Simulation summary

| compound | system | theory | remark | initial-state O 1s binding-energy shift (relative to its element's mean in the defect-free film) [eV] | initial-state O 1s binding-energy shift (relative to the same atom without the defect) [eV] |
|---|---|---|---|---|---|
| low-density a-InGaZnO4 (ρ = 5.53 g/cm³) | O atom (bonded to 3 In and 1 Zn; 3.37 Å from the defect) at an O vacancy (charge +2; the missing O was bonded to 1 In, 1 Ga and 1 Zn; nearest metals Zn at 2.4 Å, In at 2.5 Å, Ga at 2.7 Å, Zn at 3.0 Å and In at 3.2 Å) | r2SCAN meta-GGA | not checked against measurements; a learned potential made the glass; without the cell's charged background, about 0.2 eV higher per unit of positive charge; with the core hole its sign may differ | -0.52 | -0.25 |